DFT results

r²SCAN predicts that a neutral Cl vacancy (site 2 of 2) in Fr4AuCl3 [Cmmm] (32-atom cell) has a mean outward shift of the defect site's first shell of neighbours of 0.078 Å and a largest shift of a host atom of 0.083 Å.
GGA-PBEsol gives KGaSe₂ [C2/c, no. 15] (remark: doubtful) a mean electron mass of 0.24 electron masses.
r²SCAN gives a neutral B interstitial (Bᵢ) in IrRh [P4/mmm, no. 123] (32-atom cell) a largest shift of a host atom of 0.128 Å.
SCAN gives AuAlSe₂ [I-42d, no. 122] a volume of 24 Å³ per atom.
GGA-PBEsol gives F on the O site (F_O) in AuO [I4₁/a, no. 88] (1 in 16) a substitution energy of -0.1 eV.
M08-HX predicts that the neutral Sc vacancy (V_Sc) in Sc₂Ga₂GeO₈ [C2/m, no. 12] (26-atom cell) (remark: doubtful: the moment doesn't fit the electron count, so bands are partly filled on this k-mesh) has a calculated widest gap near the Fermi level of 2.238 eV, a calculated gap between filled and empty levels of 0.000 eV, a net spin moment of the cell of 2 μB and a largest spin moment on one atom of 0.728 μB.
HSE06 predicts that the neutral Nb vacancy (V_Nb) (site 3 of 3) in Nb₇Ru [I4/mmm, no. 139] (32-atom cell) has a density of states within about 0.4 eV of the Fermi level of 0.782 states/eV per atom.
GGA-PBEsol gives Ge on the In site (Ge_In) in InAsS [P2₁/m, no. 11] (1 in 8) a lattice constant a of 3.978 Å, a lattice constant b of 3.789 Å, a lattice constant c of 8.464 Å, a mean distance from the doped site to its 6 nearest neighbours of 2.680 Å and a change in volume per atom of 0.038 %.
HSE06 predicts that TiMo₃(110) [Fm-3m, no. 225] (11.0 Å film) has a work function of 4.5 eV.
HSE06 gives IrCo(10-10) [P-3m1, no. 164] (4.6 Å film) a calculated band gap of 0.0 eV.
r²SCAN predicts that Sc on the Y site (Sc_Y) in Y₃Fe₄Si₄ [I-42m, no. 121] (1 in 9) has a density of states within about 0.4 eV of the Fermi level of 0.808 states/eV per atom.
LDA gives rhombohedral CaUO₄ (remark: doubtful) a hole mass (harmonic mean over directions) of 1.711 m_e.
GGA-PBEsol gives Ti₂As(001) [I4/mmm, no. 139] (14.1 Å film) a density of states within about 0.2 eV of the Fermi level of 1.038 states/eV per atom.
r²SCAN gives IrPd₃As₈(0001) [R-3, no. 148] (3.5 Å film) a calculated band gap of 0.0 eV.
GGA-PBEsol predicts that Pd₃Ge(010) [Pnma, no. 62] (3.9 Å film) has a surface energy of 1.8 J/m².
r²SCAN gives LaIr₄Ge₆(001) [I-42m, no. 121] (8.9 Å film) a work function of 4.7 eV.
r²SCAN predicts that ScRhAu₂(100) [I4/mmm, no. 139] (9.7 Å film) has a density of states within about 0.2 eV of the Fermi level of 0.509 states/eV per atom.
HSE06 predicts that LaAu₂ZnGa₂(11-20) [P-3m1, no. 164] (6.6 Å film) has a density of states within about 0.2 eV of the Fermi level of 0.560 states/eV per atom.
GGA-PBEsol gives MgHgGePbP4 [I-4] an elastic constant C44 of 38.16 GPa, a highest zone-centre vibration of the computed cell of 362.0 cm⁻¹, an energy of mixing from Hg2GePbP4 and Mg2GePbP4 in the I-4 structure of -0.331 meV/atom, a Poisson's ratio (Hill average) of 0.308, a longitudinal speed of sound in a polycrystal of 4.303 km/s and a transverse speed of sound in a polycrystal of 2.265 km/s.
PET-OMAD-S (machine-learned potential) gives Pd5S2 [C2/c] (remark: without LO-TO splitting) a top optical phonon of 332 cm⁻¹.
r²SCAN+rVV10 gives the neutral In vacancy (V_In) in ordered In₀.₂₅Al₀.₇₅P₀.₇₅Sb₀.₂₅ [R3m, no. 160] (32-atom cell, from the pure elements) a defect formation energy of 4.0 eV.
sX-LDA predicts that the neutral S vacancy (V_S) in a sheet of ordered PtS₀.₅Te₁.₅ (36-atom cell) (remark: doubtful: this k-mesh is coarse for a metal) has a work function of 5.0 eV.
r²SCAN predicts that Zr₄CN₃ [P-3m1, no. 164] has a volume of 12 Å³ per atom.
HSE06 predicts that Cu substituting for Cd (site 2 of 3) in MgCd7O8 [P3m1] (1 in 21) has a calculated gap between filled and empty levels of 1.281 eV and a largest spin moment on one atom of 0.778 μB.